DFT results

r2SCAN meta-GGA gives Pb6STe5 (P-3m1) a V/N of 33.4 Å³/atom.

r2SCAN meta-GGA gives TmPtSb (F-43m) a V/N of 23.5 Å³/atom.